LaPt2Ge2 (I4/mmm): calculated and measured properties

Lattice constant a. Calculations give 4.428 Å with r2SCAN and 4.357 Å with PBEsol. In the lab it is 4.412 Å (CeAl2Ga2 type).

Lattice constant c. Calculations give 10.03 Å with r2SCAN and 10.1 Å with PBEsol. Experiment gives 9.923 Å (CeAl2Ga2 type).